Computed values

near-interfacial V_O in an amorphous La2O3/SiO2 bilayer, both layers amorphous, 0.3 Å from interface 1 on the amorphous SiO2 side by HSE06 (remark: one site in one model; a metastable level; this method missed its lab check) => Et − Ev (+2/+1), a-La2O3 2.77 eV, Et − Ev (+1/0), a-La2O3 2.17 eV